r2SCAN+SOC run on Ba2Ca2GaSn in P-1 finished: N(E) within ~0.4 eV of EF = 0.717 states/eV per atom
MACE-MPA-0 (machine-learned potential) run on BaPt2Zn2 in I4/mmm, at 3 GPa finished: cell volume per atom = 20.8 A^3/atom
r2SCAN run on Cu2CdGeSTe3 in Cm (remark: doubtful: the gap is so narrow that the bands may be inverted) finished: harmonic mean of the directional hole effective masses = 0.155 m_e
r2SCAN+rVV10 run on TaMoIr2 in I-4m2 finished: calculated band gap = 0.00 eV
HSE06 run on CdAgGaSe2S in P1, on the lattice of MgAgGaSe2S finished: calculated band gap = 1.20 eV
HSE06 run on Sr2ZnPAs in P21/m finished: formation enthalpy = -1.01 eV/atom
r2SCAN+D3(BJ)-ATM+SOC run on ordered WGe0.5Si1.5 in P4/nmm finished: cell volume per atom = 13.7 A^3/atom
r2SCAN run on dihafnium sulfide in P63/mmc, -1.5% biaxial strain in the (0001) plane finished: lowest optical phonon frequency at Γ (imaginary shown as negative) = 77.78 cm⁻¹
MACE-MPA-0 (machine-learned potential) run on fluorite-type nickel disilicide, +2.4% biaxial strain in the (111) plane (remark: without LO-TO splitting) finished: highest-frequency Γ mode without LO–TO splitting = 280 cm⁻¹
PET-OMat-S (machine-learned potential) run on Ta10CoRh in I4/mmm finished: B0 = 197 GPa
r2SCAN run on Sc2S in P63mc finished: calculated band gap = 0.00 eV
r2SCAN run on NbAu3 in P63/mmc finished: mass per unit volume = 16.12 g/cm^3, average nearest-neighbor distance = 2.850 Å, a = 5.951 Å, cell parameter along the c axis = 4.593 Å, ⟨d⟩ from the Au site to its 12 NNs = 2.925 Å